Computed values

We ran DFT (r2SCAN) on La2Mn2Ge2N [C2/m] and found that its lowest formation energy of an AB + BA antisite defect pair is 2.90 eV.
We ran DFT (r2SCAN) on MgNi4O5(O2)2 [P2/c] and found that its Wulff shape flatness is 2.435 and its dominant facet family's share of the equilibrium crystal shape (ECS) area is 44 %.
When v_S in BiOS [I4/mmm] is calculated with the study of a defect (r2SCAN+rVV10, against HSE06's band edges), the defect formation energy E_f (EF at midgap, most favorable chemical potentials) is 0.28 eV.
We ran DFT (r2SCAN) on ErRhP [I4_1md] and found that its formation energy from the elements is -1.4 eV atom⁻¹.